Calculated properties

[ωB97X-D3(BJ)] gaseous VCl3(NEt2)⁺, singlet, cation of: trichloro(diethylamido)vanadium (remark: the ion is at best metastable): maximum Cl-V-N angle = 109 degrees